When C substituting for P in CaRhP (space group P213) (1 in 8) is calculated with r2SCAN+SOC, the density of states within about 0.4 eV of the Fermi level is 0.354 states/eV per atom.
We ran r2SCAN+D3(BJ) on a substitutional Si impurity at the Ge site (SiGe) in germanium disulfide (space group P4₂/nmc, No. 137) (on 1 of 8 sublattice sites) and found that its computed widest gap near the Fermi level is 1.563 eV and its computed gap between filled and empty levels is 1.563 eV. Measurements on undoped GeS2 (amorphous) find an optical gap of 3.07 eV.
When the (0001) surface of MnNi3 (space group P63/mmc) (4.0 Å film) is calculated with PBEsol, the work function is 4.90 eV.
We ran HISS on NbW₂S₃Te₃ (space group Cm, No. 8) and found that its density of states within about 0.4 eV of the Fermi level is 0.233 states/eV per atom.
We ran LDA on Ni₄Si(110) (space group I4/m, No. 87) (slab thickness = 15.3 Å) and found that its work function is 4.83 eV.
When a neutral missing Si atom (VSi) (site 4 of 4) in NbW₃Si₈ (space group P4/mmm, No. 123) (48-atom cell, chemical potentials of the pure elements) is calculated with r2SCAN, the formation energy is 2.81 eV.
When Ba4Mg3Ag (space group P4/mmm) is calculated with HISS, the density of states within about 0.2 eV of the Fermi level is 0.817 states/eV per atom.
We ran r2SCAN on a neutral Mg antisite on the Zn site (MgZn) (site 3 of 3) in ordered Mg₀.₅Zn₀.₅Se (space group Cm, No. 8) (supercell size: 24 atoms) and found that its mean outward shift of the defect site's first shell of neighbours is 0.076 Å and its largest shift of a host atom is 0.093 Å.